Calculated properties

[scalar-relativistic CCSD(T)] isolated system of one neutral helium atom and one neutral tin atom, lowest electronic state found, relative to the separated-atom limit (remark: not checked against measurements): interaction energy at a separation of 2.4 Å = 0.095 eV, interaction energy at a separation of 2.6 Å = 0.034 eV
[scalar-relativistic PBE0] isolated system of one neutral sulfur atom and one neutral tellurium atom, lowest electronic state found, relative to the separated-atom limit (remark: not checked against measurements): interaction energy at a separation of 2.2 Å = -3.684 eV
[scalar-relativistic PBE0] isolated system of one neutral beryllium atom and one neutral gallium atom, lowest electronic state found, relative to the separated-atom limit (remark: not checked against measurements): interaction energy at a separation of 0.8 Å = 59.51 eV, interaction energy at a separation of 0.9 Å = 38.83 eV, interaction energy at a separation of 1 Å = 26.25 eV, interaction energy at a separation of 1.1 Å = 18.04 eV, interaction energy at a separation of 1.2 Å = 12.39 eV, interaction energy at a separation of 1.3 Å = 8.400 eV
[scalar-relativistic r2SCAN] isolated system of one neutral helium atom and one neutral arsenic atom, lowest electronic state found, relative to the separated-atom limit (remark: not checked against measurements): interaction energy at a separation of 2.2 Å = 0.558 eV, interaction energy at a separation of 2.4 Å = 0.311 eV, interaction energy at a separation of 2.6 Å = 0.172 eV, interaction energy at a separation of 2.8 Å = 0.094 eV, interaction energy at a separation of 3 Å = 0.052 eV
[scalar-relativistic ωB97M-V] isolated system of one neutral potassium atom and one neutral tin atom, lowest electronic state found, relative to the separated-atom limit (remark: not checked against measurements): interaction energy at a separation of 1.2 Å = 75.59 eV, interaction energy at a separation of 1.3 Å = 52.47 eV, interaction energy at a separation of 1.4 Å = 36.41 eV, interaction energy at a separation of 1.5 Å = 25.32 eV, interaction energy at a separation of 1.6 Å = 17.69 eV, interaction energy at a separation of 1.8 Å = 8.771 eV
[scalar-relativistic PBE0] isolated system of one neutral fluorine atom and one neutral chromium atom, lowest electronic state found, relative to the separated-atom limit (remark: not checked against measurements): interaction energy at a separation of 1.5 Å = -3.282 eV
[scalar-relativistic PBE0] isolated system of one neutral hydrogen atom and one neutral molybdenum atom, lowest electronic state found, relative to the separated-atom limit (remark: not checked against measurements): interaction energy at a separation of 0.25 Å = 557.3 eV, interaction energy at a separation of 0.3 Å = 386.5 eV, interaction energy at a separation of 0.35 Å = 278.1 eV, interaction energy at a separation of 0.4 Å = 203.5 eV, interaction energy at a separation of 0.45 Å = 150.3 eV, interaction energy at a separation of 0.5 Å = 111.8 eV
[scalar-relativistic Hartree-Fock] an isolated pair of neutral As and Tl atoms, lowest electronic state found, relative to the separate atoms (remark: not checked against measurements): interaction energy at a separation of 0.35 Å = 9208.2 eV, interaction energy at a separation of 0.4 Å = 6355.2 eV, interaction energy at a separation of 0.45 Å = 4495.1 eV, interaction energy at a separation of 0.5 Å = 3206.4 eV, interaction energy at a separation of 0.6 Å = 1700.6 eV, interaction energy at a separation of 0.7 Å = 977.3 eV
[scalar-relativistic Hartree-Fock] an isolated pair of neutral Hf atoms, lowest electronic state found, relative to the separate atoms (remark: not checked against measurements): interaction energy at a separation of 0.4 Å = 9844.9 eV, interaction energy at a separation of 0.45 Å = 6833.9 eV, interaction energy at a separation of 0.5 Å = 4834.5 eV, interaction energy at a separation of 0.6 Å = 2472.3 eV, interaction energy at a separation of 0.7 Å = 1318.2 eV, interaction energy at a separation of 0.8 Å = 744.5 eV
[scalar-relativistic CCSD(T)] an isolated pair of neutral Ti and Mn atoms, lowest electronic state found, relative to the separate atoms (remark: not checked against measurements): interaction energy at a separation of 0.6 Å = 530.0 eV, interaction energy at a separation of 0.7 Å = 280.7 eV, interaction energy at a separation of 0.8 Å = 155.0 eV, interaction energy at a separation of 0.9 Å = 88.63 eV, interaction energy at a separation of 1 Å = 51.16 eV, interaction energy at a separation of 1.1 Å = 28.67 eV
[scalar-relativistic ωB97M-V] isolated system of one neutral carbon atom and one neutral zinc atom, lowest electronic state found, relative to the separated-atom limit (remark: not checked against measurements): interaction energy at a separation of 1.5 Å = 1.322 eV, interaction energy at a separation of 1.6 Å = 0.202 eV, interaction energy at a separation of 1.8 Å = -0.794 eV
[scalar-relativistic LDA] isolated system of one neutral cobalt atom and one neutral germanium atom, lowest electronic state found, relative to the separated-atom limit (remark: not checked against measurements): interaction energy at a separation of 0.25 Å = 8987.6 eV, interaction energy at a separation of 0.3 Å = 5853.3 eV, interaction energy at a separation of 0.35 Å = 3997.0 eV, interaction energy at a separation of 0.4 Å = 2687.3 eV, interaction energy at a separation of 0.45 Å = 1858.2 eV, interaction energy at a separation of 0.5 Å = 1326.8 eV
[scalar-relativistic Hartree-Fock] an isolated pair of neutral Co and Cs atoms, lowest electronic state found, relative to the separate atoms (remark: not checked against measurements): interaction energy at a separation of 0.7 Å = 699.3 eV, interaction energy at a separation of 0.8 Å = 427.9 eV, interaction energy at a separation of 0.9 Å = 261.3 eV, interaction energy at a separation of 1 Å = 162.2 eV, interaction energy at a separation of 1.1 Å = 103.6 eV, interaction energy at a separation of 1.2 Å = 68.17 eV
[scalar-relativistic r2SCAN] isolated system of one neutral nitrogen atom and one neutral germanium atom, lowest electronic state found, relative to the separated-atom limit (remark: not checked against measurements): interaction energy at a separation of 0.9 Å = 54.04 eV, interaction energy at a separation of 1 Å = 30.76 eV, interaction energy at a separation of 1.1 Å = 15.97 eV, interaction energy at a separation of 1.2 Å = 6.864 eV, interaction energy at a separation of 1.3 Å = 1.469 eV, interaction energy at a separation of 1.4 Å = -1.545 eV
[scalar-relativistic ωB97M-V] isolated system of one neutral magnesium atom and one neutral ruthenium atom, lowest electronic state found, relative to the separated-atom limit (remark: not checked against measurements): interaction energy at a separation of 1.8 Å = 2.300 eV, interaction energy at a separation of 2 Å = 0.340 eV, interaction energy at a separation of 2.2 Å = -0.380 eV, interaction energy at a separation of 2.4 Å = -0.546 eV
[scalar-relativistic MP2] an isolated pair of neutral Cr and Sb atoms, lowest electronic state found, relative to the separate atoms (remark: not checked against measurements): interaction energy at a separation of 1 Å = 166.9 eV, interaction energy at a separation of 1.1 Å = 111.1 eV, interaction energy at a separation of 1.2 Å = 71.54 eV, interaction energy at a separation of 1.3 Å = 48.04 eV, interaction energy at a separation of 1.4 Å = 31.86 eV, interaction energy at a separation of 1.5 Å = 21.03 eV